{"compound": "Ag4HfTe3S", "space_group": "Cm", "method": "HSE06", "mean first-shell distance ⟨R⟩ for the Hf site [Å]": 2.398}